DFT results

Task: estimate the PET-OMAD-S (machine-learned potential) result for SrTiSb2 (R-3m).
Answer: Hill shear modulus 28.99 GPa, Young's modulus (Voigt–Reuss–Hill average) 73.96 GPa, C11 88.61 GPa, C12 28.20 GPa, C13 43.55 GPa and C33 88.70 GPa

Task: estimate the MACE-MPA-0 (machine-learned potential) result for WMo2AlN4 (P3m1, #156).
Answer: Hill shear modulus 53.46 GPa, Young's modulus (Voigt–Reuss–Hill average) 148.2 GPa, C11 303.6 GPa, C12 188.1 GPa, C13 149.9 GPa and C33 363.4 GPa

Task: estimate the PET-OMat-S (machine-learned potential) result for Sr2AuP (R3m).
Answer: Hill shear modulus 14.66 GPa, Young's modulus (Voigt–Reuss–Hill average) 37.27 GPa, isotropic Poisson ratio (VRH) 0.271, longitudinal wave speed cL in a polycrystal 3.004 km s⁻¹, polycrystalline transverse sound velocity 1.684 km s⁻¹ and Debye temperature from elastic constants 175.1 K

Task: estimate the MACE-MPA-0 (machine-learned potential) result for Cr2NbMoN4 (P3m1, #156).
Answer: Hill shear modulus 144.6 GPa, Young's modulus (Voigt–Reuss–Hill average) 379.5 GPa, C11 512.9 GPa, C12 218.6 GPa, C13 227.6 GPa and C33 674.0 GPa

Q: What does PET-MAD-S 1.6 (machine-learned potential) give for Hf3Zr3GaBi2 (P-62m, #189)?
A: The Hill shear modulus is 50.49 GPa, the Young's modulus (Voigt–Reuss–Hill average) is 129.9 GPa, the C11 is 170.7 GPa, the C12 is 71.79 GPa, the C13 is 72.53 GPa and the C33 is 140.0 GPa.

Task: estimate the PET-MAD-S 1.6 (machine-learned potential) result for Pb3GeSi14C2 (Pm, #6).
Answer: Hill shear modulus 42.95 GPa, Young's modulus (Voigt–Reuss–Hill average) 108.5 GPa, maximum zone-centre vibrational frequency of the computational cell 751.3 cm-1, mixing enthalpy with respect to R3m Ge2Si7C and R3m Pb2Si7C 32.68 meV per atom, isotropic Poisson ratio (VRH) 0.264 and longitudinal wave speed cL in a polycrystal 5.495 km s⁻¹

Q: What does PET-OMat-S (machine-learned potential) give for Si2CSn (Fmm2)?
A: The Hill shear modulus is 50.45 GPa, the Young's modulus (Voigt–Reuss–Hill average) is 128.1 GPa, the isotropic Poisson ratio (VRH) is 0.269, the longitudinal wave speed cL in a polycrystal is 6.249 km s⁻¹, the polycrystalline transverse sound velocity is 3.511 km s⁻¹ and the Debye temperature from elastic constants is 436.2 K.

Task: estimate the PET-OMat-S (machine-learned potential) result for Fe7Ni2 (P-3m1, #164).
Answer: Hill shear modulus 65.33 GPa, Young's modulus (Voigt–Reuss–Hill average) 172.3 GPa, C11 279.3 GPa, C12 114.1 GPa, C13 85.55 GPa and C33 297.9 GPa

Q: What does PET-OMAD-S (machine-learned potential) give for Pd8GaTe2 (P-1, #2)?
A: The Hill shear modulus is 30.37 GPa, the Young's modulus (Voigt–Reuss–Hill average) is 85.49 GPa, the isotropic Poisson ratio (VRH) is 0.407, the longitudinal wave speed cL in a polycrystal is 4.232 km s⁻¹, the polycrystalline transverse sound velocity is 1.672 km s⁻¹ and the Debye temperature from elastic constants is 222.3 K.

Task: estimate the DFT-PBEsol result for La3BiO3 (C2/m, #12).
Answer: Hill shear modulus 34.66 GPa, Young's modulus (Voigt–Reuss–Hill average) 91.46 GPa and isotropic Poisson ratio (VRH) 0.319

Q: What does DFT-PBEsol give for RbLiBr2 (Immm, #71)?
A: The Hill shear modulus is 5.51 GPa, the Young's modulus (Voigt–Reuss–Hill average) is 14.90 GPa, the isotropic Poisson ratio (VRH) is 0.352, the longitudinal wave speed cL in a polycrystal is 2.652 km s⁻¹ and the polycrystalline transverse sound velocity is 1.268 km s⁻¹.

Task: estimate the PET-OMat-S (machine-learned potential) result for Fe5Ge3 (Im-3m).
Answer: Hill shear modulus 81.90 GPa, Young's modulus (Voigt–Reuss–Hill average) 214.9 GPa, C11 278.4 GPa, C12 146.2 GPa, C44 94.54 GPa and maximum zone-centre vibrational frequency of the computational cell 294.6 cm-1